Calculated properties

At the rev-vdW-DF2 level, an adatom of Pt on free-standing monolayer GaS (remark: such values missed their lab check) shows a transition level above valence band (+1/0) of -0.18 eV, a transition level below conduction band (+1/0) of 2.61 eV, a transition level relative to the vacuum level (+1/0) of -6.62 eV, a transition level above valence band (0/-1) of 2.18 eV, a transition level below conduction band (0/-1) of 0.25 eV and a transition level relative to the vacuum level (0/-1) of -4.27 eV.
At the DD-RSH-CAM level, zinc incorporated on the titanium sublattice (ZnTi) in cubic strontium titanate (space group Pm3̄m) shows a transition level above valence band (0/-2) of 1.24 eV and a transition level below conduction band (0/-2) of 3.03 eV.
According to DFT-r2SCAN, the nitrogen-germanium pair (NSi–GeSi) in silicon (spin-polarized, total moment 1 μB at charge state 0 and 0 μB at charge state -1) (remark: this method missed its lab check) has a transition level above valence band (0/-1) of 0.63 eV and a transition level below conduction band (0/-1) of 0.14 eV.
At the DFT-HSE06 level, Ti on Si's site next to a vacancy of N in beta-Si3N4 (space group P63/m) (on the N site with 3 Si neighbours at a mean 1.73 Å, net spin 0 μB at charge +1 and 1 μB at charge 0) shows a transition level above valence band (+1/0) of 1.87 eV and a transition level below conduction band (+1/0) of 3.90 eV.
At the r²SCAN+rVV10 level, free-standing 2H-MoS₂ monolayer with an adsorbed Nb atom (remark: such values missed their lab check) shows a transition level above valence band (+2/+1) of -0.16 eV, a transition level below conduction band (+2/+1) of 1.93 eV and a transition level relative to the vacuum level (+2/+1) of -6.32 eV.
According to DFT-HSE06, nitrogen on the oxygen site (NO) in sinoite (disilicon dinitride oxide) (spin-polarized, total moment 1 μB at charge state 0 and 0 μB at charge state -1) has a transition level above valence band (0/-1) of 2.10 eV and a transition level below conduction band (0/-1) of 4.50 eV.
At the DFT-HSE06 level, nitrogen adatom on free-standing single-layer 1T-PtS₂ (remark: the same atoms are lower as another defect; such values missed their lab check) shows a transition level above valence band (+1/0) of 0.26 eV, a transition level below conduction band (+1/0) of 2.43 eV, a transition level relative to the vacuum level (+1/0) of -6.76 eV, a transition level above valence band (0/-1) of 1.62 eV, a transition level below conduction band (0/-1) of 1.07 eV and a transition level relative to the vacuum level (0/-1) of -5.40 eV.
At the G₀W₀@r²SCAN + r²SCAN+rVV10 relaxation energies level, rhodium incorporated on the lead sublattice (RhPb) in rocksalt lead sulfide (remark: spin-orbit coupling matters here, and is left out; less sure for a partly filled d or f shell; not converged with the cell's size; not checked against measurements) shows a transition level above valence band (+1/0) of 0.76 eV.
At the DFT-HSE06 level, an arsenic interstitial (Asᵢ) in hafnium silicate (space group I4₁/amd) (remark: a lower state may be missing; an unsure finite-size correction; the host's gap may be too narrow; this method missed its lab check) shows a transition level above valence band (+5/+3) of 1.91 eV and a transition level below conduction band (+5/+3) of 5.33 eV.
According to DFT-r2SCAN, the vacancy-silicon pair (VO–SiHf) in monoclinic hafnium oxide (space group P2₁/c) (O site, CN = 3 (Hf), d_avg = 2.08 Å, M = 0 μB (q = -2), 1 μB (q = -3), metastable at q = -2) (remark: it has rearranged away from the named sites; one charge is never the lowest (negative U); this method missed its lab check) has a transition level above valence band (-2/-3) of 4.07 eV and a transition level below conduction band (-2/-3) of 0.51 eV.
At the r²SCAN+rVV10 level, antimony adatom on free-standing single-layer 1T-ZrS₂ (remark: such values missed their lab check) shows a transition level above valence band (0/-1) of 1.58 eV, a transition level below conduction band (0/-1) of -0.05 eV and a transition level relative to the vacuum level (0/-1) of -5.21 eV.
According to DD-RSH-CAM, bismuth incorporated on the magnesium sublattice (BiMg) in magnesium aluminate spinel (remark: spin-orbit coupling matters here, and is left out; the host's gap may be too wide) has a transition level above valence band (+2/+1) of 3.06 eV, a transition level below conduction band (+2/+1) of 6.17 eV, a transition level above valence band (+1/0) of 7.09 eV, a transition level below conduction band (+1/0) of 2.15 eV, a transition level above valence band (0/-1) of 7.76 eV and a transition level below conduction band (0/-1) of 1.47 eV.
At the HISS level, chromium incorporated on the gallium sublattice (CrGa) in gallium antimonide (spin-polarized, total moment 3 μB at charge state 0 and 4 μB at charge state -1) (remark: may be a broken-symmetry spin state; this method missed its lab check) shows a transition level above valence band (0/-1) of 0.16 eV and a transition level below conduction band (0/-1) of 0.92 eV.
According to G₀W₀@r²SCAN + r²SCAN relaxation energies, ruthenium incorporated on the gallium sublattice (RuGa) in luzonite Ga₀.₇₅Al₀.₂₅As (space group P4̄3m) (ordered phase of the alloy) (remark: less sure for a partly filled d or f shell; not converged with the cell's size; not checked against measurements) has a transition level above valence band (+1/0) of 0.90 eV.
According to DD-r²SCAN, As on N's site next to Fe on Ga's site in wurtzite GaN (space group P63mc) (in its lowest form at each charge) (remark: not checked against measurements) has a transition level above valence band (0/-1) of 3.00 eV, a pressure coefficient of the transition level's height above the valence band (0/-1) of 8 meV/GPa and a pressure coefficient of the transition level's depth below the conduction band (0/-1) of 30 meV/GPa.
According to DFT-HSE06, the beryllium-aluminum pair (BeC–AlC) in carbon (space group Fd3̄m) (global-minimum configuration found for each charge state) has a transition level above valence band (0/-1) of 1.28 eV, a pressure coefficient of the transition level's height above the valence band (0/-1) of 3 meV/GPa and a pressure coefficient of the transition level's depth below the conduction band (0/-1) of 2 meV/GPa.
At the DD-r²SCAN level, the sulfur-gallium pair (SN–GaAl) in aluminum nitride (global-minimum configuration found for each charge state) (remark: not checked against measurements) shows a transition level above valence band (+1/0) of 5.73 eV, a pressure coefficient of the transition level's height above the valence band (+1/0) of 16 meV/GPa and a pressure coefficient of the transition level's depth below the conduction band (+1/0) of 28 meV/GPa.
According to DFT-r2SCAN, an Ir atom dissolved interstitially in amorphous LaAlO₃ (energetically preferred site of each cell, arithmetic mean over cells) (remark: not checked against measurements; a learned potential made the glass) has a transition level above valence band (+3/+2) of 1.09 eV, a transition level above valence band (+2/+1) of 1.73 eV and a transition level above valence band (+1/-1) of 2.47 eV.
According to r²SCAN with HSE06 band edges, S on F's site in rhombohedral YOF (space group R-3m) (remark: an unsure finite-size correction; the host's gap may be too narrow; this method missed its lab check) has a transition level above valence band (+5/+3) of 1.90 eV, a transition level below conduction band (+5/+3) of 4.74 eV, a transition level above valence band (+3/+1) of 1.91 eV and a transition level below conduction band (+3/+1) of 4.73 eV.
According to DFT-r2SCAN, the hydrogen-fluorine pair (Hᵢ–F_O) in ordered Hf₀.₅Zr₀.₅O₂ (space group Pc) (1Hf+2Zr-coordinated O site (mean 2.11 Å), net spin polarization 1 μB in the -1 charge state and 0 μB in the -2 charge state) (remark: one charge is never the lowest (negative U); this method missed its lab check) has a transition level above valence band (-1/-2) of 4.18 eV and a transition level below conduction band (-1/-2) of 0.29 eV.
According to DD-r²SCAN, the vacancy-lithium pair (VBe–LiBe) in α-beryllium oxide (global-minimum configuration found for each charge state) (remark: the pair may not be bound; not checked against measurements) has a transition level above valence band (-1/-2) of 3.66 eV, a pressure coefficient of the transition level's height above the valence band (-1/-2) of 7 meV/GPa and a pressure coefficient of the transition level's depth below the conduction band (-1/-2) of 44 meV/GPa.
At the G₀W₀@r²SCAN + r²SCAN+rVV10 relaxation energies level, arsenic incorporated on the gallium sublattice (AsGa) in ordered Ga₀.₅Al₀.₅Sb (space group P4̄m2) (ordered phase of the alloy) (remark: spin-orbit coupling matters here, and is left out; not converged with the cell's size; not checked against measurements) shows a transition level above valence band (+1/0) of 0.56 eV.
At the DFT-r2SCAN level, a vacancy of O in rhombohedral LaAlO3 (space group R-3c) (net spin 1 μB at charge +1 and 0 μB at charge 0) (remark: this method missed its lab check) shows a transition level above valence band (+1/0) of 3.18 eV and a transition level below conduction band (+1/0) of 1.21 eV.
At the HSE06 + a hydrogenic model with r²SCAN's band mass level, Br on Se's site in MgZn3Se4 (space group P-43m) (an ordered alloy) (remark: the host's gap may be too narrow; this method missed its lab check) shows a transition level above valence band (+1/0) of 2.61 eV and a transition level below conduction band (+1/0) of 0.03 eV.
According to DFT-r2SCAN, an W atom dissolved interstitially in amorphous Ta₃N₅ (energetically preferred site of each cell, arithmetic mean over cells) (remark: not checked against measurements; a learned potential made the glass; charge or spin leaves the guest in some cells; an electronic state is unsure) has a transition level above valence band (+4/+2) of 1.27 eV.
At the r²SCAN with HSE06 band edges level, bismuth incorporated on the indium sublattice (BiIn) in ordered In₀.₂₅Al₀.₇₅As (space group P4̄3m) (ordered phase of the alloy) (remark: spin-orbit coupling matters here, and is left out) shows a transition level above valence band (+2/+1) of 0.48 eV, a transition level below conduction band (+2/+1) of 1.67 eV, a transition level above valence band (+1/0) of 1.01 eV and a transition level below conduction band (+1/0) of 1.14 eV.
According to DFT-HSE06, the tin-nitrogen pair (SnIn–NO) in IGZO (space group P2/m) (ordered cations, In site: 6 O, ⟨d⟩ = 2.19 Å, O site: 1 Ga + 3 In, ⟨d⟩ = 2.15 Å, M = 1 μB (q = +1) and 0 μB (q = 0)) (remark: the pair isn't bound at some charges) has a transition level above valence band (+1/0) of 0.96 eV and a transition level below conduction band (+1/0) of 2.06 eV.
According to DFT-HSE06, copper incorporated on the aluminum sublattice (CuAl) in YAG (YAG) (lattice site of multiplicity 16 and Wyckoff letter a, bonded to 6 O, bond lengths averaging 1.92 Å) (remark: less sure for a partly filled d or f shell; a charge may not be stable; the carriers may be the host's own; the host's gap may be too narrow; this method missed its lab check) has a transition level above valence band (+2/+1) of 0.00 eV and a transition level below conduction band (+2/+1) of 6.28 eV.
At the DFT-HSE06 level, the zinc-tin pair (ZnGa–SnGa) in β-gallium oxide (space group C2/m) (global-minimum configuration found for each charge state) (remark: the pair may not be bound; its two charges lie on unlike sites or axes; not checked against measurements) shows a transition level above valence band (+2/+1) of 0.35 eV, a pressure coefficient of the transition level's height above the valence band (+2/+1) of -15 meV/GPa and a pressure coefficient of the transition level's depth below the conduction band (+2/+1) of 61 meV/GPa.
According to r²SCAN+rVV10 with HSE06 band edges + a hydrogenic model with r²SCAN's band mass, silicon incorporated on the aluminum sublattice (SiAl) in ordered AlSb₀.₅As₀.₅ (space group P4̄m2) (ordered phase of the alloy) (remark: spin-orbit coupling matters here, and is left out; this method missed its lab check) has a transition level above valence band (+1/0) of 1.31 eV and a transition level below conduction band (+1/0) of 0.02 eV.
According to DFT-r2SCAN, osmium incorporated on the titanium sublattice (OsTi) in rutile titanium dioxide (spin-polarized, total moment 3 μB at charge state +1 and 2 μB at charge state 0) (remark: depends on the cell's size; this method missed its lab check) has a transition level above valence band (+1/0) of 1.69 eV and a transition level below conduction band (+1/0) of 0.52 eV.
According to DFT-HSE06, Rh on Nb's site in ferroelectric LiNbO3 (space group R3c) (remark: less sure for a partly filled d or f shell; a lower state may be missing; the host's gap is unsure) has a transition level above valence band (-2/-3) of 4.46 eV and a transition level below conduction band (-2/-3) of 0.67 eV.